{"formula": "monoclinic Ni₅Rh₅Pt₂ intermetallic", "sg": "C2/m, No. 12", "xc": "r²SCAN + SOC", "magnetocrystalline anisotropy constant [MJ/m³]": 1.46, "anisotropy energy E_ani [meV per magnetic atom]": 0.14, "anisotropy field [T]": 5.0, "hardness parameter κ": 1.84, "BH_max limit [kJ/m³]": 108}
{"formula": "tetragonal Au1 Br2 Cl4 Cs2 Cu1", "sg": "I4/mmm, No. 139", "xc": "r²SCAN+rVV10", "electric field gradient V_zz at Au [×10²¹ V/m²]": -0.33, "η_Q(Au)": 0.00, "Au quadrupolar coupling constant C_Q (absolute value) [MHz]": 4.34, "highest pure quadrupole resonance frequency of gold [MHz]": 2.17}
{"formula": "EuGa2Se4", "sg": "Cccm", "xc": "r²SCAN+U", "Néel temperature [K]": 2.7, "mean-field critical temperature [K]": 4.0, "Curie-Weiss temperature θ_CW [K]": -4.7, "magnon band width [meV]": 0.30, "highest magnon speed [km s⁻¹]": 0.22, "minimum spin-wave velocity [km s⁻¹]": 0.11}
{"formula": "tetragonal LaRh₂IrB (lanthanum rhodium iridium boride)", "sg": "P4/mmm, No. 123", "case": "193Ir Mössbauer spectrum", "xc": "DFT-r2SCAN", "ΔE_Q(Ir) [mm/s]": -3.70, "electric field gradient V_zz at Ir [×10²¹ V/m²]": -24.0, "η_Q(Ir)": 0.00}
{"formula": "hexagonal Y₇Au₃ intermetallic", "sg": "P6₃mc, No. 186", "case": "197Au Mössbauer spectrum", "xc": "DFT-r2SCAN", "ΔE_Q(Au) [mm/s]": 4.22, "electric field gradient V_zz at Au [×10²¹ V/m²]": 38.9, "η_Q(Au)": 0.36}
{"formula": "PdTiO4", "sg": "I41md", "case": "Nb on Ti's site, in equilibrium with the phases into which the crystal would decompose", "xc": "r²SCAN with HSE06 band edges", "remark": "further charges may be stable", "defect formation enthalpy with the Fermi energy at midgap [eV]": -0.22}
{"formula": "InP3 on GaN(0001)", "xc": "DFT-r2SCAN", "specific interfacial energy [J m⁻²]": 1.42}
{"formula": "ScAuIn", "sg": "P63/mmc", "xc": "DFT-r2SCAN", "Au quadrupolar coupling constant C_Q (absolute value) [MHz]": 83.4, "highest pure quadrupole resonance frequency of gold [MHz]": 41.7}